{"compound": "aluminum arsenide", "space_group": "F-43m", "system": "fully relaxed (001)[100] shear deformation", "method": "r²SCAN", "G (small strain) [GPa]": 58}
{"compound": "iridium oxide", "space_group": "P4_2/mnm", "system": "rutile-type, (010)[001] shear, all other stress components relaxed", "method": "r²SCAN", "G (small strain) [GPa]": 117}